compound & space group & system & functional & remark & result \\
\hline
hydroxyl-terminated α-Al₂O₃(0001) (15.3 μ-OH/nm²) & - & band of the bend of OH bonded to Mo (mixed with the Mo-O stretch of O bonded to Al and Mo; one mode per cell) at the reacting site after the step O-MoF5* + H2O → O-MoF4(OH)* + HF (earlier: MoF6 binds at O-H and loses F as HF), lateral cell size 1.4 nm² & r2SCAN+rVV10 & such values missed their lab check in r2SCAN+rVV10; the product may have lower forms & wave number (harmonic) 811 cm⁻¹ \\
hydroxylated monoclinic HfO2(-111), with 2.3 terminal OH and 2.3 bridging OH per nm² & - & band of the O-C stretch of CH3 bonded to O (the lower in wavenumber of 2 such; 2 modes per cell) at the reacting site after the step O-H* + Hf(OMe)4 → O-Hf(OMe)3* + MeOH, 1.3 nm² cell & r2SCAN+rVV10 & such values missed their lab check in r2SCAN+rVV10; the product may have lower forms & intensity-weighted average harmonic wavenumber 1047 cm⁻¹; harmonic vibrational frequency upon H-to-D isotopic substitution 1030 cm⁻¹ \\
amorphous SiO2 with 4.1 OH per nm² & - & band of the rock of CH3 bonded to N (mixed with the antisymmetric N-C stretch of CH3 bonded to N; the 4th highest in wavenumber of 4 such; one mode per cell) at the reacting site after the step O-H* + O-Hf(C5H5)(NMe2)2* → (O)2Hf(C5H5)(NMe2)* + HNMe2 (earlier: HfCp(NMe2)3 binds at O-H and loses NMe2 as HNMe2), 1.5 nm² cell & DFT (PBEsol) & such values missed their lab check in r2SCAN+rVV10; one small patch, and a learned potential made the glass; the product may have lower forms & wave number (harmonic) 1034 cm⁻¹ \\
otherwise H-terminated Si(110) & - & band of the bend of SiH bonded to two Cl and Si (the lower in wavenumber of 2 such; one mode per cell) at the reacting site after the step SiHCl3(g) → SiHCl2* + Cl* (at two bonded surface atoms (bare Si and bare Si)), lateral cell size 1.3 nm² & r2SCAN+rVV10 & the product may have lower forms & wave number (harmonic) 755 cm⁻¹; harmonic vibrational frequency upon H-to-D isotopic substitution 572 cm⁻¹ \\
beta-Si3N4 & P63/m & Mg on Si's site next to Mg on Si's site, charge -2, C1 symmetry, local vibrational mode: the highest of 2 found about its light atoms, mostly of atoms other than the defect's Mg & HSE06 at r2SCAN's lattice & the defect has a further local mode, which wasn't calculated; further local modes may be missing & wave number within the harmonic approximation 1258 cm⁻¹ \\
4H-silicon carbide & P6₃mc & defect pair of a C self-interstitial and a H interstitial defect, 4H polytype, charge +1, Cs symmetry, local vibrational mode: the highest of 6, mainly a stretch of C-H & RPBE at r2SCAN's lattice & - & wave number within the harmonic approximation 2853 cm⁻¹ \\
bare ruthenium (0001) substrate & - & band of the Ru-O stretch of O bonded to Mo and Ru (one mode per cell) at the reacting site after the step MoOCl4 → MoOCl3* + Cl*, lateral cell size 1.0 nm² & r2SCAN+rVV10 & such values missed their lab check in r2SCAN+rVV10; the product may have lower forms & wave number (harmonic) 393 cm⁻¹ \\